formula	system	functional	remark	result
W(110) (clean surface)	reaction [C5H14NSi]* + Hf(MeCp)2Me(OMe) → Me* + [C5H14NSi]Hf(MeCp)2(OMe)* (Hf(MeCp)2Me(OMe) = methoxo(methyl)bis(methylcyclopentadienyl)hafnium) at a full inhibitor layer of (dimethylamino)trimethylsilane (bound by SiMe3(NMe2) → SiC5H14N* + ½ H2; 2.0 per nm²), 1.48 nm² supercell	rev-vdW-DF2//r²SCAN+rVV10	not checked against measurements; from a constrained structure, not a true saddle	transition-state energy (relative to the separated reactants) 1.71 eV; activation barrier (from the adsorbed state) 2.25 eV
hydroxylated monoclinic ZrO2(-111), with 4.5 bridging OH per nm²	reaction O-H* + MoO2Cl2 → O-MoO2Cl* + HCl at a full inhibitor layer of (dimethylamino)trimethylsilane (bound by SiMe3(NMe2) + H* → SiC3H9* + C2H7N; 3.0 per nm²), 1.33 nm² cell	HSE06-D3(BJ)//r²SCAN+rVV10	not checked against measurements; from a constrained structure, not a true saddle; the top may be a constrained point on the way into the layer	transition-state energy (relative to the separated reactants) 0.62 eV; shift of the transition-state energy by the inhibitor (inhibited less uninhibited surface, each at its best site) 2.95 eV